DFT results

At the r2SCAN level, Sr3Zn2Ge3 (space group Cmcm) shows a partial DOS of Sr 4d states at EF per eV and Sr atom of 0.040, a partial DOS of Zn 3d states at EF per eV and Zn atom of 0.001, a partial DOS of Ge 4s states at EF per eV and Ge atom of 0.008 and a partial DOS of Ge 4p states at EF per eV and Ge atom of 0.031.
According to r2SCAN, tetragonal CoRh4ZnGa2 (space group P4/mmm, tetragonal) has a partial DOS of Co 3d states at EF per eV and Co atom of 0.57, a partial DOS of Rh 4d states at EF per eV and Rh atom of 0.39, a partial DOS of Zn 3d states at EF per eV and Zn atom of 0.010, a partial DOS of Ga 4s states at EF per eV and Ga atom of 0.023 and a partial DOS of Ga 4p states at EF per eV and Ga atom of 0.10.
At the r2SCAN level, Sc5NbN6 (space group C2/m) shows a partial DOS of Sc 3d states at EF per eV and Sc atom of 0.24, a partial DOS of Nb 4d states at EF per eV and Nb atom of 0.88 and a partial DOS of N 2p states at EF per eV and N atom of 0.086.
According to r2SCAN+U+rVV10, trigonal Cs3Ag2MnCl8 (space group P-3m1, trigonal) has a partial DOS of Ag 4d states at EF per eV and Ag atom of 0.25, a partial DOS of Mn 3d states at EF per eV and Mn atom of 0.36 and a partial DOS of Cl 3p states at EF per eV and Cl atom of 0.16.
At the r2SCAN level, tetragonal La2NiZnC (space group P4/mmm, tetragonal) shows a partial DOS of La 5d states at EF per eV and La atom of 0.93, a partial DOS of La 4f states at EF per eV and La atom of 0.12, a partial DOS of Ni 3d states at EF per eV and Ni atom of 0.66, a partial DOS of Zn 3d states at EF per eV and Zn atom of 0.012 and a partial DOS of C 2p states at EF per eV and C atom of 0.34.
At the r2SCAN level, orthorhombic Sc5ZrIn6 (space group Immm, orthorhombic) shows a partial DOS of Sc 3d states at EF per eV and Sc atom of 0.80, a partial DOS of Zr 4d states at EF per eV and Zr atom of 0.76, a partial DOS of In 5s states at EF per eV and In atom of 0.029 and a partial DOS of In 5p states at EF per eV and In atom of 0.19.
According to r2SCAN, trigonal Ca3Ni2Cu2Sb4 (space group P-3m1, trigonal) has a partial DOS of Ca 3d states at EF per eV and Ca atom of 0.32, a partial DOS of Ni 3d states at EF per eV and Ni atom of 0.88, a partial DOS of Cu 3d states at EF per eV and Cu atom of 0.074, a partial DOS of Sb 5s states at EF per eV and Sb atom of 0.019 and a partial DOS of Sb 5p states at EF per eV and Sb atom of 0.43.
At the r2SCAN level, orthorhombic GdThAu2 (space group Pmn2_1, orthorhombic) shows a partial DOS of Gd 5d states at EF per eV and Gd atom of 0.94, a partial DOS of Gd 4f states at EF per eV and Gd atom of 0.055, a partial DOS of Th 6d states at EF per eV and Th atom of 1.13, a partial DOS of Th 5f states at EF per eV and Th atom of 0.36 and a partial DOS of Au 5d states at EF per eV and Au atom of 0.073.
At the r2SCAN level, rhombohedral La3Pt8In (space group R3m, rhombohedral) shows a partial DOS of La 5d states at EF per eV and La atom of 0.56, a partial DOS of La 4f states at EF per eV and La atom of 0.091, a partial DOS of Pt 5d states at EF per eV and Pt atom of 0.31, a partial DOS of In 5s states at EF per eV and In atom of 0.053 and a partial DOS of In 5p states at EF per eV and In atom of 0.74.
According to r2SCAN, orthorhombic La6Ag5Au (space group Cmmm, orthorhombic) has a partial DOS of La 5d states at EF per eV and La atom of 1.08, a partial DOS of La 4f states at EF per eV and La atom of 0.13, a partial DOS of Ag 4d states at EF per eV and Ag atom of 0.068 and a partial DOS of Au 5d states at EF per eV and Au atom of 0.088.
At the r2SCAN level, La2Co2Ni (space group C2/m) shows a partial DOS of La 5d states at EF per eV and La atom of 0.53, a partial DOS of La 4f states at EF per eV and La atom of 0.076, a partial DOS of Ni 3d states at EF per eV and Ni atom of 0.48 and a partial DOS of Co 3d states at EF per eV and Co atom of 0.50.
At the r2SCAN level, tetragonal Y5Ni2As (space group I4/mcm, tetragonal) shows a partial DOS of Y 4d states at EF per eV and Y atom of 0.84, a partial DOS of Ni 3d states at EF per eV and Ni atom of 0.37, a partial DOS of As 4s states at EF per eV and As atom of 0.023 and a partial DOS of As 4p states at EF per eV and As atom of 0.12.
At the r2SCAN level, Zr3ZnC (space group Cmcm) shows a partial DOS of Zr 4d states at EF per eV and Zr atom of 0.86, a partial DOS of Zn 3d states at EF per eV and Zn atom of 0.023 and a partial DOS of C 2p states at EF per eV and C atom of 0.070.
According to r2SCAN, BaPdInGe2 (space group I4mm) has a partial DOS of Ba 5d states at EF per eV and Ba atom of 0.33, a partial DOS of Pd 4d states at EF per eV and Pd atom of 0.20, a partial DOS of In 5s states at EF per eV and In atom of 0.054, a partial DOS of In 5p states at EF per eV and In atom of 0.32, a partial DOS of Ge 4s states at EF per eV and Ge atom of 0.042 and a partial DOS of Ge 4p states at EF per eV and Ge atom of 0.31.
According to r2SCAN, rhombohedral ScZr2Fe9 (space group R-3m, rhombohedral) has a partial DOS of Sc 3d states at EF per eV and Sc atom of 0.39, a partial DOS of Zr 4d states at EF per eV and Zr atom of 0.41 and a partial DOS of Fe 3d states at EF per eV and Fe atom of 0.39.
According to r2SCAN, BiInO4 (space group Cmmm) has a partial DOS of Bi 6s states at EF per eV and Bi atom of 0.002, a partial DOS of Bi 6p states at EF per eV and Bi atom of 0.00, a partial DOS of In 5s states at EF per eV and In atom of 0.001, a partial DOS of In 5p states at EF per eV and In atom of 0.00 and a partial DOS of O 2p states at EF per eV and O atom of 0.020.